Compound, Symmetry, Case, Theory, Remark, Result
a-In–Ga–Zn–O with cation ratio In:Ga:Zn = 1:4:1, -, "O atom (bonded to 1 In and 2 Ga; 2.69 Å from the defect) at interstitial H (charge +1; as a hydroxyl; nearest metals Ga at 2.4 Å, In at 2.8 Å, Ga at 2.8 Å, Ga at 3.0 Å and In at 3.1 Å)", HSE06 on r2SCAN geometries, such values missed their lab check; a learned potential made the glass, ¹⁷O quadrupolar coupling constant C_Q -4.63 MHz
Ge4Se3S, P-1, "O-on-Se substitution (O_Se), chemically ordered alloy, 2i position with 3 germanium neighbours averaging 2.56 Å away, growth most favourable to incorporation there, oxygen and selenium chemical potentials of -2.85 and -0.48 eV with respect to their elemental values", r2SCAN+rVV10 with HSE06 band edges, not checked against measurements, "formation energy (charge 0, Fermi level at VBM) 1.07 eV; formation energy with the Fermi level at midgap 1.07 eV"
fluorine-doped silicate glass (SiOF) with 7 at% F (Si36F8O68 supercell), -, "reaction Si-F + H2S → Si-SH + HF of one molecule with one Si-F bond, one typical 1.58 Å bond, first coordination shell of the target Si: 1 × F at 1.58 Å and 3 × O at 1.60, 1.62, 1.62 Å, leaving F 1-fold coordinated by Si", r2SCAN+rVV10, this method missed its lab check on reaction energies; the glass is a bond-switching model, "ΔE_rxn (vs. free molecule + empty glass, by-product removed to the gas phase, negative = favourable) 1.07 eV"
Li substituting for Hf in amorphous Hf41Si11N48, -, averaged over the different sites, r2SCAN, not checked against measurements; a learned potential made the glass, site-substitution energy against elemental bulk Li and Hf 1.35 eV